Simulation summary

Compound & Symmetry & Case & Functional & Remark & Result \\
\hline
OH-terminated amorphous SiO2 (4.1 OH nm⁻²) & - & band of the scissor of CH2 bonded to C and Si (one mode per cell) at the reacting site after the step O-H* + Si(nPr)Cl3 → O-Si(nPr)Cl2* + HCl, 1.5 nm² supercell & r2SCAN+rVV10 & such values missed their lab check in r2SCAN+rVV10; one small patch, and a learned potential made the glass; the product may have lower forms & ω_harm 1419 cm⁻¹; ν̃_harm with H replaced by ²H 1051 cm⁻¹ \\
β-Si3N4(0001) with 6.0 NH2 and 6.0 NH per nm² & - & band of the symmetric Si-C stretch of CH3 bonded to Si (mixed with the rock of CH3 bonded to Si; 2 modes per cell) at the reacting site after the step N-H* + SiMe3(NMe2) → N-SiMe2(NMe2)* + CH4, 1.5 nm² cell & DFT (PBEsol) & such values missed their lab check in r2SCAN+rVV10; the product may have lower forms & intensity-weighted average harmonic wavenumber 673 cm⁻¹ \\
silicon & - & complex formed by fluorine at an interstitial site and carbon at a substitutional site (F_i–C_Si), charge -1, Cs but nearly C2v symmetry, local vibrational mode: the 2nd highest of 3 & RPBE at r2SCAN's lattice & - & harmonic vibrational frequency (64-site supercell, single k-point) 634 cm⁻¹ \\
4H-silicon carbide & - & complex formed by a fluorine atom occupying a carbon lattice site and a boron atom occupying a silicon lattice site (FC–BSi), 4H polytype, charge 0, Cs symmetry, local vibrational mode: the highest of 2, mostly of atoms other than the defect's B and F, in a phonon gap & RPBE at r2SCAN's lattice & its lab check passed, but had no case like this & harmonic vibrational wavenumber 712 cm⁻¹ \\
gallium nitride & - & oxygen atom occupying a nitrogen lattice site (ON), charge +1, C3v symmetry, local vibrational mode: the 2nd highest of 2, in a phonon gap & HSE06 at r2SCAN's lattice & its lab check passed, but had no case like this & harmonic vibrational wavenumber 421 cm⁻¹ \\
A-lanthanum oxide & - & complex formed by hydrogen at an interstitial site and hydrogen at an interstitial site (H_i–H_i), charge +2, at a 4-fold site of O, C1 but nearly Cs symmetry, local vibrational mode: the 3rd highest of 6, a bend or wag of H across its bond to O & DFT (r2SCAN) & - & harmonic vibrational wavenumber 1198 cm⁻¹; wavenumber ν̃ in the harmonic approximation for ²H on both H sites of the defect 855 cm⁻¹ \\
monoclinic IGZO & P2/m, #10 & complex formed by a silicon atom occupying a gallium lattice site and a magnesium atom occupying a zinc lattice site (SiGa–MgZn), Ga and Zn ordered in rows, charge +1, C1 symmetry, local vibrational mode: the 3rd highest of 4, mostly of atoms other than the defect's Si & HSE06 at r2SCAN's lattice & its lab check passed, but had no case like this & harmonic vibrational wavenumber 816 cm⁻¹ \\
hydroxylated monoclinic HfO2(-111), with 2.3 terminal OH and 2.3 bridging OH per nm² & - & band of the torsion of OH bonded to Hf (one mode per cell) at the reacting site before the step (O)2HfCl2* + H2O → (O)2HfCl(OH)* + HCl (earlier: HfCl4 binds at O-H and loses Cl as HCl, then the grafted group loses Cl as HCl to another O-H), 1.3 nm² cell & r2SCAN+rVV10 & such values missed their lab check in r2SCAN+rVV10 & ω_harm 543 cm⁻¹; ν̃_harm with H replaced by ²H 402 cm⁻¹ \\
α-alumina & - & complex formed by hydrogen at an interstitial site and a carbon atom occupying an aluminum lattice site (H_i–C_Al), charge +2, C1 symmetry, local vibrational mode: the 6th highest of 6, mostly of atoms other than the defect's H and C & DFT (r2SCAN) & its lab check passed, but had no case like this; may depend on the cell's size and k-points & harmonic vibrational wavenumber 1091 cm⁻¹ \\
gaseous CoClBr2 & - & name: dibromochlorocobalt & ωB97X-D3(BJ) & - & harmonic wave number ν̃ of vibration 1 of 6 in order of increasing energy 74 cm⁻¹; harmonic wave number ν̃ of vibration 2 of 6 in order of increasing energy 91 cm⁻¹; harmonic wave number ν̃ of vibration 3 of 6 in order of increasing energy 94 cm⁻¹; harmonic wave number ν̃ of vibration 4 of 6 in order of increasing energy 264 cm⁻¹; harmonic wave number ν̃ of vibration 5 of 6 in order of increasing energy 367 cm⁻¹; harmonic wave number ν̃ of vibration 6 of 6 in order of increasing energy 458 cm⁻¹ \\
OH-terminated amorphous Ta2O5 (4.7 OH nm⁻²) & - & band of the torsion of OH bonded to Ta (mixed with the Ta-O stretch of OH bonded to Ta; one mode per cell), 1.3 nm² supercell & rev-vdW-DF2 & such values missed their lab check in r2SCAN+rVV10; one small patch, and a learned potential made the glass & ω_harm 671 cm⁻¹ \\
gaseous WO(OH)⁻ & - & triplet, anion of: hydroxooxotungsten & ωB97X-D3(BJ) & a ground state's spin is unsure & harmonic wave number ν̃ of vibration 1 of 6 in order of increasing energy 116 cm⁻¹; harmonic wave number ν̃ of vibration 2 of 6 in order of increasing energy 291 cm⁻¹; harmonic wave number ν̃ of vibration 3 of 6 in order of increasing energy 413 cm⁻¹; harmonic wave number ν̃ of vibration 4 of 6 in order of increasing energy 611 cm⁻¹; harmonic wave number ν̃ of vibration 5 of 6 in order of increasing energy 975 cm⁻¹; harmonic wave number ν̃ of vibration 6 of 6 in order of increasing energy 3979 cm⁻¹ \\